First-principles data

r2SCAN+SOC run on Mg2Sc2Ag3(0001) surface in R-3m, no. 166, 14.2 Å thick finished: work function = 3.7 eV
r2SCAN run on ScAgGa in Immm, (100) surface, 4.5 Å film finished: work function = 4.1 eV
optB86b-vdW run on MgRuNiGa(110) surface in F-43m, no. 216, 10.5 Å thick finished: work function = 4.5 eV
LDA run on Pt2Cu, (001) film, about 11 Å thick, with Pd for the outermost Pt finished: work function = 5.5 eV
HSE06 run on Ta7Ir6(10-11) surface in R-3m, no. 166, 13.4 Å thick finished: work function = 4.5 eV
r2SCAN run on MoPd5, (10-10) film, about 8 Å thick ({11-20} on the underlying hexagonal axes), with Ni for the outermost Pd (remark: doubtful) finished: work function = 4.6 eV
PBEsol run on Co4PtNi2(11-20) surface in R3m, no. 160, 5.1 Å thick (remark: doubtful: the cell isn't fully relaxed) finished: work function = 4.7 eV
LDA run on Ti3Ir(010) surface in Immm, no. 71, 6.6 Å thick finished: work function = 4.1 eV
HSE06 run on NbVMo3(010) surface in Cmcm, no. 63, 15.6 Å thick finished: work function = 3.7 eV
LDA run on Cu2Ge in P4/nmm, (001) surface, 11.9 Å film finished: work function = 4.9 eV
PBEsol run on Sc5ZrRh6(010) surface in Cmmm, no. 65, 6.7 Å thick finished: work function = 4.1 eV
r2SCAN run on Ba5AgZn4(101) surface in P4/mmm, no. 123, 11.8 Å thick finished: work function = 2.7 eV
PBEsol run on Ag4Cu5, (001) film, about 12 Å thick ({531} on the underlying cubic axes), with Rh for the outermost Ag finished: work function = 4.6 eV
HSE06 run on iridium(VI) oxide(11-20) surface in R-3c, no. 167, 7.2 Å thick finished: work function = 7.1 eV
HISS+SOC run on ZrNiCuSi2(100) surface in I-4m2, no. 119, 3.7 Å thick finished: work function = 4.0 eV
LDA run on Zr3Rh2NiGa3 in P-62m, (10-10) surface, 18.5 Å film finished: work function = 3.7 eV
PBEsol run on SrRuZnP(101) surface in P4/nmm, no. 129, 11.1 Å thick finished: work function = 3.7 eV
PBEsol run on NbW2(10-10) surface in P-3m1, no. 164, 3.9 Å thick finished: work function = 4.5 eV
HISS run on SrPd2In(10-10) surface in P6_3/mmc, no. 194, 11.9 Å thick finished: work function = 3.4 eV
r2SCAN run on LiNbIrAl(110) surface in F-43m, no. 216, 4.3 Å thick finished: work function = 3.8 eV
LDA run on Mg2ScSn3(010) surface in Cmmm, no. 65, 21.4 Å thick finished: work function = 4.0 eV
PBEsol run on Rh2Co5Ni(11-20) surface in R3m, no. 160, 5.1 Å thick finished: work function = 4.6 eV
HSE06 run on ordered Ta2W0.5Mo0.5(110) surface in P4/mmm, no. 123, 9.1 Å thick finished: work function = 4.9 eV
BLYP run on TaRh2Zn(100) surface in I4/mmm, no. 139, 4.1 Å thick finished: work function = 4.4 eV